Simulation summary

compound & space group & system & functional & result & measured \\
\hline
SnRu4Ta2Ge & No. 123 & - & DFT-r2SCAN & density 12.98 g/cm³; energy above competing phases 27 meV/atom; cohesive energy 6.40 eV/atom; states at Fermi level 0.44 per eV per atom & - \\
NpLuO4 & No. 166 & - & DFT-r2SCAN & density 10.66 g/cm³; cohesive energy 6.94 eV/atom & - \\
GaRu3Ge2 & No. 19 & - & DFT-r2SCAN & density 10.15 g/cm³; energy above competing phases 10 meV/atom; cohesive energy 5.20 eV/atom; states at Fermi level 0.45 per eV per atom & - \\
CuAu-I ordered InGaAs2 & P-4m2 & - & r2SCAN+rVV10 & density 5.50 g/cm³; energy above competing phases 23 meV/atom; cohesive energy 3.32 eV/atom & - \\
AlThLa2C & No. 123 & - & DFT-PBEsol & density 6.94 g/cm³; energy above competing phases 109 meV/atom; states at Fermi level 0.69 per eV per atom & - \\
TaAg3Te4 & No. 6 & - & DFT-r2SCAN & density 7.23 g/cm³; energy above competing phases 239 meV/atom; cohesive energy 3.23 eV/atom; states at Fermi level 0.18 per eV per atom & - \\
silicon dioxide & No. 19 & - & DFT-r2SCAN & density 2.22 g/cm³; energy above competing phases 10 meV/atom; cohesive energy 6.46 eV/atom & SiO2 (hexagonal quartz-like): density 2.65 g/cm³; SiO2 (phase not stated): cohesive energy 445.8 kcal/mol (atomization enthalpy of polymeric solid) \\
Ni4Ga3Ge4 & R-3m & - & DFT (LDA) & density 7.97 g/cm³; energy above competing phases 21 meV/atom; states at Fermi level 0.28 per eV per atom & - \\
Cs2SiI6 & No. 225 & - & DFT-r2SCAN & density 4.50 g/cm³; energy above competing phases 73 meV/atom; cohesive energy 2.47 eV/atom & - \\
Ga3PtTe & No. 166 & - & r2SCAN+D4 & density 8.01 g/cm³; energy above competing phases 39 meV/atom; states at Fermi level 0.16 per eV per atom & - \\
SrPd & Cmcm & - & DFT-r2SCAN & density 5.94 g/cm³; cohesive energy 3.55 eV/atom; states at Fermi level 0.24 per eV per atom & - \\
IrKGe & No. 129 & - & DFT-r2SCAN & density 6.99 g/cm³; energy above competing phases -80 meV/atom; cohesive energy 4.33 eV/atom; states at Fermi level 0.14 per eV per atom & - \\
NiWB & No. 63 & spin polarisation off & DFT-r2SCAN & density 13.49 g/cm³; cohesive energy 6.55 eV/atom; states at Fermi level 0.487 per eV per atom & - \\
Ag3SiO4 & No. 161 & - & DFT-HSE06 & density 6.47 g/cm³; energy above competing phases 113 meV/atom & - \\
CsZr2W7Si18N36 & P-6m2 & - & DFT-r2SCAN & density 4.98 g/cm³; cohesive energy 6.18 eV/atom; states at Fermi level 0.157 per eV per atom & - \\
ZnB4N4 & No. 157 & spin polarisation off & DFT-r2SCAN & density 2.45 g/cm³; cohesive energy 6.15 eV/atom & - \\
Y2LiSbO6 & No. 146 & - & DFT-r2SCAN & density 5.23 g/cm³; energy above competing phases 117 meV/atom; cohesive energy 5.74 eV/atom & - \\
LiNb12C9O6 & C2/m & - & DFT-r2SCAN & density 6.79 g/cm³; cohesive energy 7.16 eV/atom; states at Fermi level 0.145 per eV per atom & - \\
Hf8AuC4PBr7 & No. 8 & - & DFT-r2SCAN & density 8.41 g/cm³; energy above competing phases 136 meV/atom; cohesive energy 5.82 eV/atom; states at Fermi level 0.14 per eV per atom & - \\
AgCo4Sb12 & No. 204 & - & DFT (LDA) & density 8.38 g/cm³; energy above competing phases 67 meV/atom; states at Fermi level 0.35 per eV per atom & - \\
Cu4Hf8NaSi8As4Te2Se2Cl & No. 139 & - & r2SCAN+rVV10 & density 8.16 g/cm³; energy above competing phases 25 meV/atom; cohesive energy 5.29 eV/atom; states at Fermi level 0.17 per eV per atom & - \\
Sn4Pt3Se4 & No. 1 & - & DFT-r2SCAN & density 9.12 g/cm³; energy above competing phases 19 meV/atom; cohesive energy 4.24 eV/atom & - \\
Rb2Ge2Se5 & No. 215 & - & r2SCAN+rVV10 & density 3.49 g/cm³; cohesive energy 3.35 eV/atom & Rb2Ge2Se5 (phase not stated): density 4.04 g/cm³ (calculated from X-ray cell) \\
Mg5Cs2B4N8 & No. 15 & - & DFT-r2SCAN & density 2.85 g/cm³; energy above competing phases 13 meV/atom; cohesive energy 4.83 eV/atom & - \\